We ran r2SCAN on Sc(Ga)-O(N) in gallium nitride (charge +1, atom: N with 3 Ga at 1.94 to 1.95 Å and 1 Sc at 2.06 Å, 2.1 Å from the defect) and found that its net Bader charge on N in the ground state is -1.66 e and its Bader charge difference Δq of N (defective minus pristine crystal) is -0.05 e.

When Mg(Al)-Hf(Al) in aluminum nitride (energetically preferred configuration in each charge state) is calculated with r2SCAN (remark: not checked against measurements), the minimum principal component of the elastic dipole tensor for q = 0 (positive = expansive) is 10.1 eV, the P2 (q = 0), elastic dipole tensor eigenvalue with P1 ≤ P2 ≤ P3 (positive for expansion) is 18.6 eV and the maximum eigenvalue of the elastic dipole tensor Pij for q = 0 (positive = expansive) is 19.9 eV.

We ran r2SCAN+rVV10 on layered hexagonal (held flat) GaN with Gd on 33.3% of the cation sites (clamped to the wurtzite phase's (0001) plane at +3% biaxial strain, one quasi-random Ga32Gd16N48 cell) (remark: not checked against measurements) and found that its a-axis lattice parameter is 3.506 Å and its c lattice parameter is 5.001 Å.

We ran r2SCAN ΔSCF on r2SCAN+rVV10 geometries on a surface Ge atom (bonded to 3 Ge, and to P of the adsorbate; 0.7 Å below the adsorbate-free surface's top heavy atom) beside intact adsorbed PH3 on clean Ge(100)-p(2×2) surface with asymmetric dimers (surface concentration Γ = 0.78 nm⁻²) (remark: its lab check passed, but had no case like this; a 3p hole stands in for the 3d one) and found that its Ge 3d5/2 binding energy (referenced to the vacuum level of the adsorbate-free surface, calibrated to one measured line) is 34.12 eV, its ΔBE(Ge 3d5/2) vs. the substrate peak is 0.32 eV, its initial-state contribution to the Ge 3d5/2 core-level shift relative to the substrate peak is 0.17 eV and its final-state component of the Ge 3d5/2 CLS (referenced to the substrate line) is 0.15 eV.